Experimentally, KH2PO4 (I-42d) has a formation enthalpy of -1568.3 kJ/mol (298 K). DFT (r2SCAN) predicts that potassium dihydrogen phosphate in P21/c has a formation energy per atom of -1.95 eV atom⁻¹.